Calculated properties

With AM05, we obtain for In2BP3 (space group I-4m2, no. 119) (biaxially strained by -2.4% in the (001) plane) an E_strain of 9.717 meV per atom and a half-trace of the in-plane stress tensor (compression negative) of -3.294 GPa.